HSE predicts that orthorhombic CaO2 (Pna21) has a calculated E_gap of 5.88 eV.
r²SCAN+rVV10 gives TlCrF6 (R-3) (+1.5% biaxial strain in the (0001) plane, other dimensions held) a calculated E_gap of 1.65 eV.